Within DFT (PBEsol), trigonal SbAlNP (P3m1) is found to have a lowest optical phonon at the zone centre (negative if imaginary) of 124.0 cm⁻¹.

orthorhombic YNbO4 (Cmmm) was studied in DFT (PBEsol), where its lowest optical phonon at the zone centre (negative if imaginary) equals -180.2 cm⁻¹.

tetragonal In2SbAs (P-4m2) was studied in revPBE+D3(BJ), where its lowest optical phonon at the zone centre (negative if imaginary) equals 32.48 cm⁻¹.

Within PET-OMat-S (machine-learned potential), tetragonal PbCaVO4 (I4mm) is found to have a lowest optical phonon at the zone centre (negative if imaginary) of 36.05 cm⁻¹.